formula & symmetry & system & method & result \\
\hline
zinc-blende HgSe & F-43m & -1.5% uniaxial strain along [111] & N12 & strain energy 1.231 meV/atom; axial stress under uniaxial loading (tensile positive) -0.850 GPa \\
YTiHfIr$_{2}$ & I$\bar{4}$m2 & - & PBEsol+SOC & computed band gap 0.0 eV \\
PdF$_{3}$ & R$\bar{3}$c & - & PBEsol+DMFT & largest lasting magnetic moment of any d shell in the paramagnetic regime 0.581 μ_B; maximum instantaneous local moment of a d shell 1.235 μ_B; quasiparticle mass enhancement 1/Z 2.282 \\
Mg$_{2}$PtAg & Pmmm & - & LDA (VWN) & computed band gap 0.0 eV \\